crystal, space group, case, functional, remark, result
Rb4SeTe, R-3m, -2.4% (11-20) biaxial strain, DD-RSH-CAM, -, computed minimum direct energy gap 3.880 eV
CdAsP, I212121, -, HSE06, -, a-axis length 8.943 Å; lattice constant b 8.145 Å; unit cell dimension c 4.593 Å; crystallographic density Dx 5.052 g/cc; average nearest-neighbor distance ⟨dNN⟩ 2.422 Å; mean interatomic distance between cadmium and its 4 nearest neighbouring atoms 2.681 Å
Sc2SeI4, I4/mmm, -, LDA, -, enthalpy of formation -0.59 eV atom⁻¹
Hf6Nb2MoIn3, Cmmm, -, r²SCAN, -, enthalpy of formation -0.21 eV atom⁻¹
LaCuAl5, P4/mmm, -, GGA-PBEsol, without LO-TO splitting, top zone-centre optical mode 332 1/cm
SrCr2Sb2, P-3m1, -, HSE12s, -, lowest q = 0 optical phonon frequency ν_opt (minus sign if imaginary) 68.37 1/cm
ScTiPtGa, P4mm, -, LDA, -, V/N 15.8 Å³/atom
Mn2AuC, C2/m, -, rev-vdW-DF2, -, N(E) within ~0.4 eV of EF 0.631 states/eV per atom; DOS spin polarization near EF -26.67 %; largest atomic spin magnetic moment 2.570 μ_B